Calculated properties

At the r2SCAN+rVV10 level, platinum replacing indium ($\mathrm{Pt_{In}}$) in In$_3$AlAs$_4$ [P$\bar{4}$3m, No. 215] (chemically ordered alloy) (remark: this charge state isn't settled) shows a d$_{NN}$(Pt–As) at q = +1 of 2.43 Å, an off-centre displacement of the Pt atom at charge +1 of 0.09 Å, a d$_{NN}$(Pt–As) at q = -1 of 2.45 Å and an off-centre displacement of the Pt atom at charge -1 of 0.00 Å.